Simulation summary

Ga₄Ag₂Sc₃ (110) surface (C2/m, monoclinic), 11.8 Å film; SevenNet-l3i5 (machine-learned potential); E_surf: 0.99 J m-2
LuYGe₂O₇ (C2, monoclinic); AM05; V/N: 13.9 Å^3/atom
Zn₃S₂Se (Pm, monoclinic), Zn-site Cu (site 6 of 6), 1 in 12; r2SCAN meta-GGA; a-axis length: 6.706 Å; lattice parameter b: 3.855 Å; c-axis length: 9.458 Å; mean dopant–neighbour distance over the 4 closest atoms: 2.332 Å; lattice volume change on a per-atom basis: -0.996 %
pyrochlore-type indium disilicate; M06-SX; theoretical largest gap near E_F: 4.270 eV; theoretical energy gap between occupied and unoccupied states: 4.270 eV